{"formula": "Ti3CAsN", "sg": "P-3m1", "case": "S substituting for N, 1 in 8", "xc": "r2SCAN meta-GGA", "lattice constant a [Å]": 3.175, "lattice constant c [Å]": 16.73, "mean distance from the doped site to its 6 nearest neighbours [Å]": 2.342, "change in volume per atom [%]": 2.134}
{"formula": "Ca2Cu4PtGe3", "sg": "C222", "case": "As substituting for Ge (4-fold site), 1 in 9", "xc": "r2SCAN meta-GGA", "lattice constant a [Å]": 5.816, "lattice constant b [Å]": 5.822, "lattice constant c [Å]": 10.16, "mean distance from the doped site to its 4 nearest neighbours [Å]": 2.485, "change in volume per atom [%]": 0.327}
{"formula": "NaTl2AlF6", "sg": "Fm-3m", "xc": "HSE06 hybrid DFT", "lattice constant a [Å]": 8.416, "density [g/cm³]": 6.381, "mean distance to the nearest neighbour [Å]": 2.115, "shortest distance between two atoms [Å]": 1.828}
{"formula": "cubic HgRbCsTe", "sg": "F-43m, #216", "xc": "r2SCAN meta-GGA", "lattice constant a [Å]": 8.824}
{"formula": "TiV3C2Ge2", "sg": "P3m1", "xc": "r2SCAN meta-GGA", "lattice constant a [Å]": 3.021, "lattice constant c [Å]": 12.24}
{"formula": "PtFe2", "case": "(001)-cut slab, ~11 Å thick", "xc": "GGA-PBEsol", "lattice constant a [Å]": 3.687, "lattice constant b [Å]": 3.687, "mean distance to the nearest neighbour [Å]": 2.542, "height between the outermost atoms [Å]": 9.254}
{"formula": "tetragonal Sr4Sb2O", "sg": "I4mm, #107", "xc": "r2SCAN meta-GGA", "lattice constant a [Å]": 4.985, "lattice constant c [Å]": 17.37, "density [g/cm³]": 4.692, "mean distance to the nearest neighbour [Å]": 2.868, "shortest distance between two atoms [Å]": 2.496}
{"formula": "zircon (ZrSiO4)", "case": "H_O defect, substituted fraction x = 1/24", "xc": "HSE06 hybrid DFT", "lattice constant a [Å]": 6.622, "lattice constant c [Å]": 6.014, "mean distance from the doped site to its nearest neighbour [Å]": 1.469, "change in volume per atom [%]": 0.927}
{"formula": "monoclinic InAsS", "sg": "P21/m, #11", "case": "Te_As defect, substituted fraction x = 1/8", "xc": "GGA-PBEsol", "lattice constant a [Å]": 3.921, "lattice constant b [Å]": 3.845, "lattice constant c [Å]": 8.593, "mean distance from the doped site to its 3 nearest neighbours [Å]": 2.768, "change in volume per atom [%]": 1.769}
{"formula": "Ti3MnPd4", "sg": "P4/mmm", "xc": "GGA-PBEsol", "lattice constant a [Å]": 3.087, "lattice constant c [Å]": 12.09}
{"formula": "NaAlPb2O6", "sg": "R3", "xc": "GGA-PBEsol", "lattice constant a [Å]": 5.419, "lattice constant c [Å]": 14.51, "density [g/cm³]": 7.566, "mean distance to the nearest neighbour [Å]": 2.005, "mean distance from Pb to its 6 nearest neighbours [Å]": 2.212}
{"formula": "rhombohedral Cu8AgSe6", "sg": "R-3, #148", "xc": "r2SCAN meta-GGA", "lattice constant a [Å]": 6.806, "lattice constant c [Å]": 20.82}